formula; space group; case; functional; remark; result; measured
Mo3WO12 (molybdenum tungsten oxide); P1, No. 1; -; GGA-PBEsol; -; "hole effective mass m_h* harmonically averaged over directions 2.696 m₀; energy relative to the composition-weighted average of WO3 and MoO3 in their P21/c forms 2.578 meV per atom"; -
rhombohedral AlBiO3(11-20); R3c, No. 161; 5.4 Å thick film; GGA-PBEsol; -; E_vac − E_CBM 2.11 eV; -
GaAl2InO6 (gallium aluminum indium oxide); R3, No. 146; -; HSE06@PBE; -; calculated band gap E_g 4.90 eV; -
Ag2CuSb; Pmn21; (010) surface, 10.3 Å film; r2SCAN meta-GGA; doubtful: it includes the strain energy of another functional's geometry; surface energy 0.36 J/m²; -
copper indium diselenide (CuInSe2); R3m, No. 160; substitutional I on the Se site (I_Se) (next to 1 Cu and 3 In), x_I = 7.14%; GGA-PBE; -; density of states N(E) averaged over approximately E_F ± 0.4 eV 0.231 states/eV per atom; -
TaNb2V3N6 (tantalum niobium vanadium nitride); Amm2, No. 38; -; r2SCAN meta-GGA; -; average volume per atom 9.6 Å^3/atom; -
TiSnS4 (titanium tin sulfide); C2/m, No. 12; -; DFT-LDA; -; density of states N(E) averaged over approximately E_F ± 0.2 eV 0.202 states/eV per atom; -
In2GaP3 (indium gallium phosphide); P3m1, No. 156; -; PBE0@PBE; -; calculated smallest direct gap 2.011 eV; -
TiHfZrPb3O9; Pm, No. 6; -; GGA-PBEsol; doubtful; m_e* 2.24 m₀; -
In3P2As(100); I-4m2, No. 119; 6.4 Å thick film; GGA-PBE; -; E_vac − E_CBM 4.47 eV; -
In4P2AsSb; P-42m, No. 111; substitutional Sn on the Sb site (Sn_Sb), 1 out of 4; PET-OMat-S (machine-learned potential); -; substitutional energy 0.84 eV; -
intermetallic In3Sn; Cm, No. 8; -; GGA-PBEsol; -; closest atom–atom distance 2.831 Å; -
bcc niobium(110); -; 9.4 Å thick film; GGA-PBEsol; doubtful: it includes the strain energy of another functional's geometry; surface energy 2.31 J/m²; Nb (Im-3m): mean surface energy 2.1 J/m² (high temperature, printed temperature unit doubtful)
SiGe; C2/m; -; PBE0@PBE; -; calculated band gap E_g 1.66 eV; Si0.5Ge0.5 (alloy, amorphous): optical gap 1.45 eV (film, hydrogenated a-Si,Ge:H, about 50 at.% Ge, glow discharge, Tauc plot)
Ga2In2AsP3; Fmm2, No. 42; -; GGA-PBEsol; -; average volume per atom 23.3 Å^3/atom; -
intermetallic LiAg; -; (110) surface slab, ≈13 Å thick, Li → Hf substitution at the outermost Li sites; r2SCAN meta-GGA; -; calculated band gap E_g 0.00 eV; -
ZnMgGe2Te6; Pm, No. 6; -; PET-OMAD-S (machine-learned potential); -; average volume per atom 28.1 Å^3/atom; -
TaNbSb2 (tantalum niobium antimonide); Imm2, No. 44; (010) surface plane, 7.5 Å thick film; GGA-PBE; -; "average nearest-neighbor distance 2.780 Å; slab thickness between the outermost nuclei 6.127 Å; closest atom–atom distance 2.647 Å"; -
LiAgTe; F-43m; -; GGA-PBEsol; -; calculated band gap E_g 0.69 eV; -
Pt2Mo-type Ni2V(100); Immm, No. 71; 7.5 Å thick film; GGA-PBEsol; -; density of states N(E) averaged over approximately E_F ± 0.2 eV 1.111 states/eV per atom; -
rutile VO2; P42/mnm; -; GGA-PBE; -; "density of states N(E) averaged over approximately E_F ± 0.4 eV 0.531 states/eV per atom; spin polarization near the Fermi level 93.48 %; maximum site-projected spin moment 1.202 μ_B"; -
ZrHfSe2Te2; C2/m, No. 12; -; PET-MAD-S 1.6 (machine-learned potential); doubtful: it includes the strain energy of another functional's geometry; formation enthalpy -1.27 eV per atom; -
RbGaF4 (rubidium gallium fluoride); I-4m2, No. 119; (100) surface plane, 14.8 Å thick film; DFT-LDA; -; ionization energy 8.83 eV; -
tungsten carbide (WC); Cmcm, No. 63; (001) surface plane, 7.4 Å thick film; PET-OMAD-S (machine-learned potential); -; surface energy 3.38 J/m²; WC (P-6m2): mean surface energy 2.8 J/m²
Ni2SiGe; Pmc21; (010) surface, 5.7 Å film; GGA-PBE; -; "average nearest-neighbor distance 2.285 Å; slab thickness between the outermost nuclei 4.189 Å; closest atom–atom distance 2.241 Å"; -
Ge5Si7; Cm, No. 8; -; GFN1-xTB (tight binding); -; "calculated width of the largest electronic gap close to E_F 0.306 eV; calculated HOMO-LUMO energy gap ΔE_HL 0.306 eV"; -
magnesium oxide (MgO); P4_2/mnm, No. 136; (100) surface plane, 8.3 Å thick film; MACE-MPA-0 (machine-learned potential); -; surface energy 0.96 J/m²; MgO (Fm-3m): surface energy 1.2 J/m² ((100) face, fracture energy, fracture experiments)
L12 Au3Ag; Pm-3m, No. 221; -; MACE-MPA-0 (machine-learned potential); -; average volume per atom 18.0 Å^3/atom; -
chalcopyrite silver gallium telluride; -; -; GGA-PBEsol; -; "unit cell dimension a 6.284 Å; lattice parameter c 12.13 Å; mass per unit volume 6.002 g/cc; average nearest-neighbor distance 2.665 Å; closest atom–atom distance 2.638 Å"; a = 6.32, c = 11.983 Å (chalcopyrite, 301 K, X-ray powder diffraction), density 6.05 g/cm³ (chalcopyrite, X-ray)
Al4GaAsSb4; Cm; -; PET-OMAD-S (machine-learned potential); -; "polycrystalline longitudinal sound velocity 4.572 km s⁻¹; polycrystalline shear wave velocity 2.587 km s⁻¹; Θ_D (elastic) 283.1 K"; -
nickel gallium sulfide (NiGa2S4); -; 2D slab; r2SCAN meta-GGA; -; ionization energy 4.98 eV; -
epsilon-zirconium dihydride; -; substitutional O on the H site (O_H), 1 out of 32; GGA-PBEsol; -; density of states N(E) averaged over approximately E_F ± 0.4 eV 0.264 states/eV per atom; -